Simulation summary

r2SCAN+rVV10 gives a neutral Li vacancy defect (v_Li) in lithium chromium pyrophosphate in P2₁ (44-atom cell, from the pure elements) (remark: doubtful: it includes the strain energy of another functional's geometry) an energy of formation of 4.73 eV.